DFT results

| compound | space group | case | functional | remark | result |
|---|---|---|---|---|---|
| PtCu | #166 | - | LDA | - | D(E) averaged from about 0.2 eV below to about 0.2 eV above EF 0.517 states/eV per atom; mean carrier speed at the Fermi energy 6.390 10⁵ m/s |
| (100) Pd2GeSi surface | #31 | 7.0 Å film | LDA | - | D(E) averaged from about 0.2 eV below to about 0.2 eV above EF 0.357 states/eV per atom |
| TaSnS3Se | #6 | two-dimensional (2D) nanosheet, 2 layers | optB88-vdW | - | D(E) averaged from about 0.2 eV below to about 0.2 eV above EF 0.351 states/eV per atom |
| TiZr | - | (100) film, about 8 Å thick ({11-20} on the underlying hexagonal axes), with Nb for the outermost Ti | WC | - | D(E) averaged from about 0.2 eV below to about 0.2 eV above EF 1.354 states/eV per atom |
| LaPdGa3 | I-4m2 | - | PBE | - | D(E) averaged from about 0.2 eV below to about 0.2 eV above EF 0.401 states/eV per atom |
| NbSSe | #160 | - | LDA | - | D(E) averaged from about 0.2 eV below to about 0.2 eV above EF 0.887 states/eV per atom; mean carrier speed at the Fermi energy 2.331 10⁵ m/s |
| Ge2SiC | Pmn21 | (100) surface, 4.6 Å film | r2SCAN+SOC | - | D(E) averaged from about 0.2 eV below to about 0.2 eV above EF 0.383 states/eV per atom |
| (010) TaW2Mo3 surface | #35 | 9.0 Å film | PBEsol | - | D(E) averaged from about 0.2 eV below to about 0.2 eV above EF 0.823 states/eV per atom |
| RuRhCoAl3 | #38 | - | PBE | - | D(E) averaged from about 0.2 eV below to about 0.2 eV above EF 0.278 states/eV per atom |
| (001) AlW2 surface | #69 | 19.6 Å film | BLYP | - | D(E) averaged from about 0.2 eV below to about 0.2 eV above EF 0.717 states/eV per atom |
| (001) Zr2Ag surface | #139 | 17.9 Å film | PBE | - | D(E) averaged from about 0.2 eV below to about 0.2 eV above EF 1.005 states/eV per atom |
| (110) TiNbGe4 surface | #22 | 4.4 Å film | PBE | - | D(E) averaged from about 0.2 eV below to about 0.2 eV above EF 0.529 states/eV per atom |
| rhodium (Rh) | - | (311) surface slab, about 11 Å thick, with Co for the outermost Rh | PBE | doubtful | D(E) averaged from about 0.2 eV below to about 0.2 eV above EF 1.515 states/eV per atom |
| (110) Co2PtPd surface | #47 | 8.7 Å film | PBE | - | D(E) averaged from about 0.2 eV below to about 0.2 eV above EF 1.266 states/eV per atom; spin polarization P close to the Fermi level -72.20 %; highest spin magnetic moment among all atomic sites 1.967 Bohr magnetons |
| (010) CaZrCo4Si4 surface | #12 | 5.7 Å film | PW91 | - | D(E) averaged from about 0.2 eV below to about 0.2 eV above EF 0.781 states/eV per atom |
| GaAl | #65 | - | PBEsol | - | D(E) averaged from about 0.2 eV below to about 0.2 eV above EF 0.387 states/eV per atom |